1. CuYMg4 (space group Cmmm), Al at the Mg position (site 6 of 6), 1 in 32: r²SCAN+rVV10 density of states within about 0.4 eV of the Fermi energy 0.492 states/eV per atom